First-principles data

Formula	Symmetry	System	Method	Remark	Calculated VBM–CBM gap [eV]
(10-10) AgIr2Mg6 surface	P-3m1	7.9 Å thick film	HSE06	-	0.00
CaPtSi	P213	(001) surface, 6.3 Å film	HSEsol	-	0.00
(11-20) CdSTe2Zn2 surface	P3m1	8.5 Å thick film	HSE06	-	2.49
(001) PdYbZn surface	Pnma	11.7 Å thick film	N12	4f levels left out	0.00